Calculated properties

Formula  Symmetry  Method  Nearest neighbours (Ru–O) [Å]  Nearest neighbours (Rb–O) [Å]
Ru2Rb3O8  R-3m  r2SCAN meta-GGA  1.74  2.84